Simulation summary

[rev-vdW-DF2] dmap adsorbed on Al/Ni-terminated NiAl(110) precovered with 5.3 Al(CH3) per nm², 0.94 nm² cell, dmap: 1-dimethylamino-2-propoxide (remark: an adsorbed state may be short-lived): shortest bond from adsorbate O to surface Al = 1.94 Å, shortest bond from adsorbate O to surface Ni = 2.19 Å, longest C-C bond length within the adsorbate = 1.53 Å, C-O bond length within the adsorbate = 1.47 Å, C-N bond length within the adsorbate = 1.46 Å